crystal & space group & case & theory & remark & result \\
\hline
Al4 Ga3 N7 & C2/m, monoclinic & - & r2SCAN meta-GGA & - & theoretical widest gap in the density of states around EF 2.791 eV; theoretical HOMO-LUMO energy gap ΔEHL 2.791 eV \\
MgTi5Ni6 & Immm & - & MACE-MPA-0 (machine-learned potential) & - & ΔEf -0.36 eV atom⁻¹ \\
MgAu2Bi & P4/mmm & - & r²SCAN+D4 & doubtful: it includes the strain energy of another functional's geometry & ΔEf -0.26 eV atom⁻¹ \\
B1 PbSe & - & Br_{Se}, 1 in 16 & r2SCAN meta-GGA & - & cell length a 6.197 Å; mean dopant-site bond length (CN = 6) 3.228 Å; atomic volume change ΔΩ/Ω0 0.940 % \\
hexagonal La2O3 & P-3m1 & Br substituting for O (4-fold site), 1 in 27 & MACE-MPA-0+D3(BJ) (machine-learned potential) & - & ΔE_sub 4.41 eV \\
ordered W₀.₅Mo₀.₅S₀.₅Se₁.₅ & P2₁/m, monoclinic & isolated sheet, 4 layers & rVV10 & - & valence band maximum below the vacuum level 4.94 eV \\
Ga4AlAsSb4 & Imm2 & neutral Al-on-Sb antisite (site 1 of 4), 30-atom cell, from the pure elements & GGA-PBEsol & - & defect formation energy 2.08 eV \\
ScCuAg4 & R3m & - & PET-MAD-S 1.6 (machine-learned potential) & - & ΔEf -0.07 eV atom⁻¹ \\
Ag1 W3 & Pm3̄m, cubic & neutral V_{W}, 32-atom cell, W-rich & MS2 & doubtful: it includes the strain energy of another functional's geometry & defect formation energy 2.72 eV \\
Ag1 Cu2 & Cm, monoclinic & neutral V_{Ag} (site 1 of 3), 36-atom cell, Cu-rich & DFT-LDA & doubtful: it includes the strain energy of another functional's geometry & defect formation energy 1.86 eV \\
As2 Cl2 Hg3 & P1̄, triclinic & Se_{Cl}, 1 in 10 & DFT-LDA & doubtful: it includes the strain energy of another functional's geometry & ΔE_sub 1.21 eV \\
Br6 Ge1 Rb1 Sc1 (112̄0) surface & P312, trigonal & 7.0 Å film & PET-MAD-S 1.6+D3(BJ) (machine-learned potential) & - & surface formation energy 0.16 J/m2 \\
Ru1 Ta2 & P3̄m1, trigonal & Pt_{Ru}, 1 in 12 & GGA-PBEsol & - & density of electronic states g(E) within roughly 0.4 eV on either side of the Fermi level 0.610 states/eV per atom \\
F8 Ga2 Ti1 & C2/m, monoclinic & Ge_{Ga}, 1 in 6 & r²SCAN+rVV10 & - & total spin magnetic moment of the cell 1 μ_B; maximum local spin moment 0.551 μ_B \\
La2AsTe & P4/mmm & (110) surface, 15.6 Å film & r2SCAN meta-GGA & - & average nearest-neighbor distance 3.093 Å; film thickness measured between the outermost atomic centers 13.30 Å; shortest interatomic contact 2.928 Å \\
La1 Se1 Sn1 & I4/mmm, tetragonal & neutral V_{Sn}, 30-atom cell, from the pure elements & HSE06 hybrid DFT & doubtful: it includes the strain energy of another functional's geometry & defect formation energy 1.02 eV \\
B2 Mo1 Ni1 (001) surface & Pnma, orthorhombic & 4.5 Å film & r2SCAN meta-GGA & - & density of electronic states g(E) within roughly 0.2 eV on either side of the Fermi level 0.538 states/eV per atom \\
S2 Se1 Si1 Y4 & P2/m, monoclinic & Lu_{Y} (next to 3 S, 1 Se and 2 Si), 1 in 16 & PET-OMAD-S (machine-learned potential) & - & ΔE_sub 0.62 eV \\
ordered TiTa₀.₅Nb₀.₅N₂ (100) surface & I4/mmm, tetragonal & 4.3 Å film & HSEsol & - & density of electronic states g(E) within roughly 0.2 eV on either side of the Fermi level 0.438 states/eV per atom \\
H1 K1 Na1 P1 & P3m1, trigonal & - & MACE-MPA-0 (machine-learned potential) & without LO-TO splitting & highest optical phonon frequency at Γ 1983 cm^-1 \\
TiPd & - & (100) film, about 11 Å thick, with Au for the outermost Pd & HSE06 hybrid DFT & - & density of electronic states g(E) within roughly 0.2 eV on either side of the Fermi level 0.887 states/eV per atom \\
C4 Nb2 Ta1 Ti1 & P4/mmm, tetragonal & neutral V_{C} (next to 4 Nb and 2 Ta), 32-atom cell & HSE06 hybrid DFT & - & density of electronic states g(E) within roughly 0.4 eV on either side of the Fermi level 0.260 states/eV per atom \\
Hf5 S2 Se10 Zr1 & P1, triclinic & - & vdW-DF-cx & doubtful: it includes the strain energy of another functional's geometry & mixing energy relative to Zr₃SSe₅ and Hf₃SSe₅ in the P31m structure -0.155 meV per atom \\
Hf1 S2 & R3̄m, rhombohedral & isolated sheet, 3 layers & PET-OMat-S+D3(BJ) (machine-learned potential) & - & cleavage energy 0.41 J/m2 \\